Simulation summary

rutile titanium dioxide, Va(Ti), at the chemical potential limit most favorable to the defect | r²SCAN with HSE06 band edges | formation energy (charge +2, Fermi level at VBM) 4.81 eV | formation energy (charge +1, Fermi level at VBM) 5.01 eV | formation energy (charge 0, Fermi level at VBM) 6.13 eV | formation energy (charge -1, Fermi level at VBM) 7.19 eV | formation energy (charge -2, Fermi level at VBM) 8.63 eV | formation energy (charge -4, Fermi level at VBM) 9.69 eV
ScWN3 (#161), W(i), μ_i fixed by the host's decomposition phases | r²SCAN with HSE06 band edges (remark: further charges may be stable) | formation energy (charge 0, Fermi level at VBM) 4.37 eV